First-principles data

Na1 S2 Sc1 [R-3m] by HSE06 → theoretical direct band gap 3.697 eV
As1 Ga1 S4 [I-4] by PET-OMAD-S+D3(BJ) (machine-learned potential) (remark: doubtful: it relaxed to a cell whose proportions differ from the given one's by over 8%; without LO-TO splitting) → top zone-centre optical mode 400 cm^-1
Mn3 Pb1 [Pm-3m] by HISS (remark: not the ground state) → theoretical band-gap energy 0.0 eV
HfO2 [Pmn21] by GGA-PBEsol → total (electronic + ionic) dielectric constant 21 [measured: HfO2 (phase not stated): static permittivity = 25 (298 K)]
Al1 P1 Si1 [P3m1] by RS-DDH → theoretical band-gap energy 1.6 eV
In5 N2 P1 Sb2 [Imm2] by r²SCAN → ρ 6.071 g/cc, average distance from each atom to its closest neighbor 2.379 Å, lattice parameter a 4.048 Å, unit-cell parameter b 20.82 Å, lattice parameter c 5.689 Å, average distance from Sb to its 4 nearest neighbors 2.774 Å
Ag3 Al1 Ga1 Sr1 [P63/mmc] by SCAN+rVV10 → theoretical band-gap energy 0.0 eV
Ac1 Lu1 Na2 Se4 [P2/m] by SevenNet-0 (machine-learned potential) (remark: without LO-TO splitting) → top zone-centre optical mode 162 cm^-1
vacancy-ordered double perovskite Rb2SnCl6, +2% uniaxial deformation along [001], cell otherwise fixed by r²SCAN → strain energy per atom 0.753 meV/atom, σ (uniaxial, tension positive) 0.403 GPa
CaYAuTe3 [Cmcm] by BEEF-vdW → CBM effective mass 0.57 m_0
BaMgBO3F [P-6] by RPA@r2SCAN → formation enthalpy -3.2 eV atom⁻¹
Ca4YScSe6 [C2/m] by GGA-PBEsol → DOS within ~0.4 eV of EF 0.357 states/eV per atom
VGaO3 [R-3] by GGA-PBEsol → formation enthalpy -2.1 eV atom⁻¹
BeHg3S4 [P-43m] by r²SCAN → lowest ω_opt(Γ) (< 0 if imaginary) 24.67 cm^-1
As2 Cd1 Mg1 P2 Sn2 [P1], -1.5% uniaxial deformation along [100] by LAK → theoretical band-gap energy 1.3 eV
NiGe [P213] by PET-MAD-S 1.6 (machine-learned potential) (remark: without LO-TO splitting) → top zone-centre optical mode 253 cm^-1
C4 Mo1 Ta2 W1 [P3m1] by r²SCAN → atomic volume 11 A^3/atom
As2 Cd1 P2 Sn2 Zn1 [C2] by PET-MAD-S 1.6 (machine-learned potential) (remark: without LO-TO splitting) → top zone-centre optical mode 322 cm^-1
ordered AlP0.25As0.75 [C2/m] by HSE06 → DOS within ~0.4 eV of EF 0.262 states/eV per atom, arithmetic mean of the Voigt and Reuss shear moduli 48.83 GPa, aggregate Young's modulus Y (VRH) 125.3 GPa, highest Gamma-point phonon wavenumber of the calculated cell 319.2 cm^-1, Poisson's ratio (Voigt–Reuss–Hill average) 0.283, vL (polycrystal) 6.128 km/s
Ni1 Ru1 Sc2 [Fm-3m] by GGA-PBEsol (remark: without LO-TO splitting) → top zone-centre optical mode 273 cm^-1
Cl6 Hg1 Na2 Pb1 [R3], -0.75% uniaxial deformation along [1-100] by SOGGA → average high-frequency dielectric constant 3.869, zero-frequency electronic refractive index (directional average) 1.967
YRhCoP2 [I-4m2] by GGA-PBEsol (remark: not the ground state) → DOS within ~0.2 eV of EF 0.586 states/eV per atom, spin polarization near the Fermi level 14.07 %, arithmetic mean of the Voigt and Reuss shear moduli 84.23 GPa, aggregate Young's modulus Y (VRH) 215.7 GPa, elastic constant C11 261.4 GPa, elastic constant C12 72.68 GPa
Mg2 S4 Se1 Te1 Zn4 [P3] by PET-MAD-S 1.6 (machine-learned potential) → elastic constant C44 21.02 GPa, highest Gamma-point phonon wavenumber of the calculated cell 343.2 cm^-1, formation energy referenced to the P3 phases of Mg2Zn4S5Te and Mg2Zn4Se5Te -0.068 meV/atom, Poisson's ratio (Voigt–Reuss–Hill average) 0.321, vL (polycrystal) 4.869 km/s, transverse sound velocity vt of the polycrystalline aggregate 2.498 km/s
ZrNbAs2 [P-6m2] by GGA-PBEsol (remark: without LO-TO splitting) → top zone-centre optical mode 274 cm^-1